Computed values

Calculations on SnSiGeO6 [No. 1] (+2.4% biaxial strain in the (010) plane) with PET-MAD-S 1.6 (machine-learned potential) yield a strain energy per atom of 2.715 meV per atom and a mean in-plane stress (negative in compression) of 1.190 GPa.
Calculations on TiZr3O8 [No. 121] with rigid-ion Morse (force field) yield a V/N of 11.2 Å³/atom.
With MS2, we obtain for OsTa3 [No. 223] (-0.75% uniaxial strain along [110]) a calculated energy gap of 0.00 eV.
Calculations on Ba2IrO6 [Fm-3m] (+4.5% biaxial strain in the (110) plane, other dimensions held) with r2SCAN yield a N(E) within ~0.2 eV of EF of 0.729 states/eV per atom, a strain energy per atom of 24.24 meV per atom and a mean in-plane stress (negative in compression) of 5.030 GPa.